Calculated properties

r2SCAN run on NbPd6Sb (P4/mmm, #123) finished: formation energy = -0.39 eV/atom
r2SCAN+rVV10 run on SrEr2Se4 (Pnma, #62) finished: formation energy = -2.28 eV/atom
r2SCAN+U run on KCe2Cl4F3 (Cmmm, #65) finished: formation energy = -3.28 eV/atom
r2SCAN+rVV10 run on C8H11N3O4Zn (P-1, #2) finished: formation energy = -0.46 eV/atom
r2SCAN run on TlV2O4(IO3)3 (Ima2, #46) finished: formation energy = -1.15 eV/atom
r2SCAN run on NbRh4Pt4 (I4/mmm, #139) finished: formation energy = -0.38 eV/atom
r2SCAN run on RbGaMo2O8 (P-3m1, #164) finished: formation energy = -2.17 eV/atom
r2SCAN run on ErAgSi (P-62m, #189) finished: formation energy = -0.64 eV/atom